First-principles data

r2SCAN + SOC predicts that RbAgMoO4 (space group P21/m, No. 11) has a valence-band spin splitting of 0.00 meV, a valence-band linear Rashba/Dresselhaus spin-splitting coefficient of 0.00 eV Å, a conduction-band spin splitting of 0.00 meV and a linear spin-splitting coefficient of the conduction band of 0.00 eV Å. r2SCAN gives BaNiPdAs2 (space group I-4m2) an As 4s electron count per atom (filled states) of 1.7, a normalized first moment of the occupied As 4s projected density of states about E_F of -11.42 eV, an As 4p electron count per atom (filled states) of 4.0 and a normalized first moment of the occupied As 4p projected density of states about E_F of -3.52 eV. r2SCAN predicts that recoil-free γ-ray resonance absorption by tin-119 in U2Co2Sn (space group P4/mbm, No. 127) has a tin isomer shift referenced to SnO2 or CaSnO3 of 1.73 mm/s, a QS(Sn) of -0.75 mm/s, an EFG tensor eigenvalue V_zz for Sn of 9.01 ×10²¹ V/m² and an asymmetry parameter of the electric field gradient at Sn of 0.00. r2SCAN predicts that SrCu2GaAl (space group P4/nmm, No. 129) has a Ga quadrupolar coupling magnitude of 15.4 MHz, a frequency of the uppermost Ga NQR line of 7.71 MHz, an EFG tensor eigenvalue V_zz for Al of 0.38 ×10²¹ V/m², an asymmetry parameter of the electric field gradient at Al of 0.00, an Al quadrupolar coupling magnitude of 1.36 MHz and a frequency of the uppermost Al NQR line of 0.408 MHz. HSE06 predicts that Np2PH2Te (space group P-3m1, No. 164) has a theoretical smallest direct gap of 0.54 eV. HSE06 predicts that C9H13ClN2O5 (space group P-1, No. 2) has a theoretical electronic band gap of 4.05 eV. r2SCAN gives TiPd2Zn2In (space group P-3m1, No. 164) a N(E_F) of 0.68 per eV per atom. r2SCAN shifted to the HSE06 gap predicts that La2Ti2O7 (space group P21, No. 4) has a refractive index n for 589 nm light polarised normal to (001) of 2.20, a refractive index along the a axis at 589 nm of 2.25 and a b-axis refractive index at 589 nm of 2.26. r2SCAN+rVV10 shifted to the HSE06 gap gives NpF5 (space group C2/c, No. 15) an absorption threshold for vertical transitions at α = 1 μm⁻¹ of 3.81 eV, a theoretical excess of the optical onset over the energy gap of 0.18 eV, an absorption threshold for vertical transitions at α = 10 μm⁻¹ of 6.77 eV, an optical absorption coefficient for vertical transitions at a wavelength of 589 nm of 0.00 per μm and a theoretical maximum power conversion efficiency of a 0.5 μm thick solar cell from direct absorption of 0.3 %. r2SCAN+rVV10 gives LaScC (space group Pmmn) a Sc quadrupolar coupling magnitude of 31.9 MHz, a frequency of the uppermost Sc NQR line of 6.79 MHz, an EFG tensor eigenvalue V_zz for C of -0.60 ×10²¹ V/m² and an asymmetry parameter of the electric field gradient at C of 0.80. r2SCAN+rVV10 shifted to the HSE06 gap predicts that Na3LaPu2Te6 (space group C2/m) has a theoretical excess of the optical onset over the energy gap of 0.69 eV, an absorption threshold for vertical transitions at α = 10 μm⁻¹ of 3.08 eV, an optical absorption coefficient for vertical transitions at a wavelength of 589 nm of 0.44 per μm and a theoretical maximum power conversion efficiency of a 0.5 μm thick solar cell from direct absorption of 12.6 %. r2SCAN predicts that MgAu2Bi (space group P4/mmm, No. 123) has a maximum ρλ over the transport axes of 13.6 ×10⁻¹⁶ Ω m². HSE06 gives BaMo2O4(PO4)2 (space group P21/c, No. 14) a theoretical electronic band gap of 4.49 eV. r2SCAN gives MoFe14Si (space group Cmmm, No. 65) a Mo 4d electron count per atom (filled states) of 5.4, a normalized first moment of the occupied Mo 4d projected density of states about E_F of -3.34 eV, a Fe 3d electron count per atom (filled states) of 6.8, a normalized first moment of the occupied Fe 3d projected density of states about E_F of -2.45 eV, a Si 3p electron count per atom (filled states) of 3.3 and a normalized first moment of the occupied Si 3p projected density of states about E_F of -4.57 eV. r2SCAN gives FeNi5P (space group P4/mmm) a G of 97.4 GPa, a modulus of elasticity of 253 GPa, a Poisson's ratio of 0.30, a volumetric mass density of 8.05 g/cm3, a hydrostatic bulk modulus of 208 GPa and an A^U of 0.30. r2SCAN+rVV10 predicts that Y4GaGeTe2 (space group P2/m) has a DOS at the Fermi level (SOC included) of 0.51 per eV per atom.